Computed values

Formula; Symmetry; Method; Compression modulus [GPa]
BiGaO4; Cmmm, no. 65; r2SCAN; 181
BaSr3OTe3; P4/nmm, no. 129; r2SCAN; 32
Li5Ti8O16; P1; r2SCAN; 166
L12 Ni3Ge; Pm-3m, no. 221; r2SCAN; 215
B2 TiRu; -; r2SCAN; 230
ThTe2S; Cmcm, no. 63; r²SCAN+rVV10; 46
SbNOF8; P1, no. 1; r2SCAN; 11
CsBaTaWO6; F-43m, no. 216; r2SCAN; 192